Crystal & Space group & System & Method & Remark & Result \\
\hline
amorphous InGaZnO4 & - & O atom (neighbours Ga at 1.83 Å (which has 4 O), Ga at 1.88 Å (4 O), Zn at 1.97 Å (4 O); 2.42 Å from the defect) at interstitial H (charge 0; as H on metal; nearest metals Zn at 1.7 Å, Zn at 2.7 Å, Zn at 2.8 Å, Ga at 2.9 Å and Zn at 3.0 Å) & LAK on r²SCAN geometries & a learned potential made the glass; this form is never the stable one in HSE06 & isotropic ¹⁷O hyperfine coupling -72.0 MHz; principal ¹⁷O hyperfine value (smallest in size) -57.0 MHz; principal ¹⁷O hyperfine value (middle in size) -58.0 MHz; principal ¹⁷O hyperfine value (largest in size) -102 MHz \\
clean Ru(0001) & - & reaction CoCp2 → Co(C5H5)* + C5H5* (CoCp2 = bis(cyclopentadienyl)cobalt), 1.01 nm² cell, gas at 10 Pa & transition-state theory on r²SCAN+rVV10 & this method missed its lab check on sticking probabilities; a higher saddle may lie on the way; an unconfirmed saddle; with estimated vibrations & log10 of the prefactor of the reaction from the adsorbed state in s⁻¹ (250 °C) 11.8; log10 of the rate constant of the reaction from the adsorbed state in s⁻¹ (250 °C) 8.3 \\
quartz (SiO2) & P3221, no. 154 & point defect Pt_Si, charge +1, spin 1/2, about C2 symmetry, nucleus: O with 1 Si at 1.68 Å and 1 Pt at 1.88 Å, 1.88 Å from the atom with the most spin, mean of 2 alike & HSE & the ground state is unsure & isotropic ¹⁷O hyperfine coupling a -6.20 MHz; axial ¹⁷O hyperfine coupling b (A∥ = a + 2b) -40.5 MHz; quadrupole coupling eQVzz/h of ¹⁷O -10.6 MHz; field-gradient asymmetry η 0.48; net spin on the atom (in its Voronoi cell) 0.207 electrons; net s spin on the atom (in its PAW sphere) 0.002 electrons \\
substrate-free HfO2 film with a thickness of 6 cation layers, cut parallel to the (010) plane of the polar Pca21 crystal & - & polar axis c, with 1 × (O added as a peroxide) on each face per 26 Å² cell & r²SCAN+rVV10 & the same calculation in HSE06 missed its lab check; the k-mesh can miss a band edge & ionisation energy (from the bulk band edge, mean of both faces) 7.82 eV \\
clean Mo(110) & - & reaction SiMe3(NMe2) → SiC4H12N* + CH3* (SiMe3(NMe2) = (dimethylamino)trimethylsilane), 1.12 nm² cell & RPBE//r²SCAN+rVV10 & not checked against measurements & reaction energy (from the separated reactants to the adsorbed products, with the surface annealed) -0.04 eV \\
Si & Fd-3m, no. 227 & aluminum interstitial at the extrinsic Frank partial, Burgers vector 1/3⟨111⟩, line along ⟨110⟩, fault plane (111), core structure: 5/7 ring, with every atom fourfold, one defect per 15.4 Å of line & HSE06 on r²SCAN geometries & the same calculation in r2SCAN missed its lab check & binding energy to the dislocation (positive if they attract, Fermi level at mid-gap, charge -1 at the core and +1 in the bulk) 1.50 eV; binding energy to the dislocation (positive if they attract, charge +1) 1.42 eV \\